crystal & case & method & lowest Wiberg bond order from Y to the ligand's phosphoryl O & highest Y–phosphoryl O Wiberg bond index to the ligand & minimum Y–water Wiberg bond order & highest Wiberg bond index (WBI) between Y and a coordinated water molecule \\
\hline
aqueous [Y(H$_2$PO$_4$)$_2$(H$_2$O)$_6$]⁺ ion & square antiprismatic, singlet, ligand bound by 2 phosphoryl O, protonated at phosphoryl O ×4; ligand, in any protonation state: phosphate & ωB97M-V/SMD//B3LYP-D4 with no outer waters & 0.39 & 0.42 & 0.29 & 0.32 \\